Simulation summary

sodium niobium oxide (NaNbO$_{2}$) (space group P-6m2, no. 187), neutral Na monovacancy (V$_\text{Na}$), Na-rich
functional: r²SCAN
formation energy: 0.77 eV